We ran r2SCAN+rVV10 on Cmcm LaRh(001) on Pnma MoO3(100) and found that its closest atomic contact across the interface is 2.01 Å and its interfacial dipole is -4.03 eV.

We ran r2SCAN+rVV10 on Dy (10-10) [P63/mmc]/Ba2OTe (001) [P4/nmm] and found that its closest atomic contact across the interface is 3.45 Å and its interfacial dipole is 1.60 eV.

When P-6m2 TaN(10-10) on Pc Ag2ZnSiO4(010) is calculated with r2SCAN+rVV10, the closest atomic contact across the interface is 1.93 Å and the interfacial dipole is 0.69 eV.

When VRh3 (100) [Pm-3m]/CuInTe2 (001) [I-42d] is calculated with r2SCAN+rVV10, the closest atomic contact across the interface is 2.59 Å.

When P4/mmm CoPt(001) on Fm-3m GeTe(100) is calculated with r2SCAN+rVV10, the closest atomic contact across the interface is 2.39 Å and the interfacial dipole is 0.25 eV.

We ran r2SCAN+rVV10 on Ti3InN (110) [Pm-3m]/ZnGeAs2 (101) [I-42d] and found that its closest atomic contact across the interface is 2.58 Å and its interfacial dipole is -1.20 eV.

We ran r2SCAN+rVV10 on TaP (001) [I41md]/CaMoO4 (001) [I41/a] and found that its closest atomic contact across the interface is 1.95 Å and its interfacial dipole is 0.55 eV.

When CdO (100) [Fm-3m]/SiO2 (100) [P41212] is calculated with r2SCAN+rVV10, the closest atomic contact across the interface is 1.64 Å.

When LuS (100) [Fm-3m]/AlInAs2 (001) [P-4m2] [zincblende (100)] is calculated with r2SCAN+rVV10, the closest atomic contact across the interface is 2.84 Å and the interfacial dipole is -1.42 eV.

We ran r2SCAN+rVV10 on HoAs (100) [Fm-3m]/PbF2 (110) [Fm-3m] and found that its closest atomic contact across the interface is 2.23 Å and its interfacial dipole is 1.34 eV.

We ran r2SCAN+rVV10 on P-3m1 Co2AlSi2(01-11) on P-4m2 Si3Ge(112) [diamond structure (110)] and found that its closest atomic contact across the interface is 2.35 Å and its interfacial dipole is -0.38 eV.

When TiH2 (112) [I4/mmm]/TiO2 (100) [P42/mnm] is calculated with r2SCAN+rVV10, the closest atomic contact across the interface is 1.91 Å and the interfacial dipole is -2.20 eV.